DFT results

We ran PBEsol ΔSCF on r2SCAN+rVV10 geometries on a C atom (bonded to H and 2 C) of intact adsorbed acetylacetone (enol) on bare amorphous Al2O3 (coverage 0.90 per nm²) (remark: one small patch, and a learned potential made the glass; at best metastable, as a reacted form is lower) and found that its C 1s binding energy (referenced to the vacuum level of the adsorbate-free surface, calibrated to one measured line) is 289.81 eV.

We ran HSE06 ΔSCF on r2SCAN+rVV10 geometries on a C atom (bonded to 3 H and Al; C-Al 2.00 Å; one of 2 alike) of intact adsorbed AlMe3 on AlN(10-10), with one NH2 on each top Al and one H on each top N (coverage 1.08 per nm²) (remark: its lab check passed, but had no case like this) and found that its C 1s binding energy (referenced to the vacuum level of the adsorbate-free surface, calibrated to one measured line) is 287.23 eV.

We ran HSE06 ΔSCF on r2SCAN+rVV10 geometries on a C atom (in a molecule with no bond to the surface; bonded to H, 2 C and Hf; one of 5 alike) of intact adsorbed HfCp(NMe2)3 on β-Si3N4(0001) surface with 6.0 NH2 and 6.0 NH groups per nm² (surface concentration Γ = 0.67 nm⁻²) (remark: its lab check passed, but had no case like this) and found that its C 1s binding energy (referenced to the vacuum level of the adsorbate-free surface, calibrated to one measured line) is 289.24 eV.

When a C atom (in C12H9Co2O6; bonded to C and 2 Co, and to 2 Ru of the surface) of reacted dicobalt hexacarbonyl tert-butylacetylene (split into C12H9Co2O6 (on O and Ru) and H (on Ru)) on Ru(0001)-(2×2) with 0.25 ML of O in hcp sites (surface concentration Γ = 0.57 nm⁻²) is calculated with PBEsol ΔSCF on r2SCAN+rVV10 geometries (remark: its lab check passed, but had no case like this; other products may be lower), the binding energy of the C 1s photoemission line (zero at the Fermi level, calibrated using one measured line) is 284.19 eV.

When a C atom (bonded to 3 H and C) of intact adsorbed BuPO3H2 on ZrO2(-111) (monoclinic, hydroxylated, bridging OH at 4.5 nm⁻²) (surface concentration Γ = 0.75 nm⁻²) is calculated with HSE06 ΔSCF on r2SCAN+rVV10 geometries (remark: its lab check passed, but had no case like this; at best metastable, as a reacted form is lower), the C 1s binding energy (referenced to the vacuum level of the adsorbate-free surface, calibrated to one measured line) is 290.16 eV.

When a C atom (bonded to H and 2 O) of intact adsorbed HCOOH on bare Pd(111) (coverage 0.95 per nm²) is calculated with PBEsol ΔSCF on r2SCAN+rVV10 geometries, the binding energy of the C 1s photoemission line (zero at the Fermi level, calibrated using one measured line) is 287.41 eV.

We ran PBEsol ΔSCF on r2SCAN+rVV10 geometries on a C atom (in CF2; bonded to 2 F, and to O and Si of the surface) of reacted CF2 (inserted into a surface Si-O bond) on F-terminated amorphous SiO2 (4.1 F nm⁻²) (surface concentration Γ = 0.69 nm⁻²) (remark: its lab check passed, but had no case like this; one small patch, and a learned potential made the glass; the surface is metastable, as it has a lower form; other products may be lower) and found that its C 1s binding energy (referenced to the vacuum level of the adsorbate-free surface, calibrated to one measured line) is 296.51 eV.

We ran RPBE ΔSCF on r2SCAN+rVV10 geometries on a C atom (in C2H6ClSi; bonded to 3 H and Si; one of 2 alike) of reacted SiMe2Cl2 (split into C2H6ClSi (on Ir and O) and Cl (on Ir)) on 0.25 ML O(fcc)/Ir(111)-(2×2) (surface concentration Γ = 0.98 nm⁻²) (remark: its lab check passed, but had no case like this; other products may be lower) and found that its binding energy of the C 1s photoemission line (zero at the Fermi level, calibrated using one measured line) is 283.73 eV.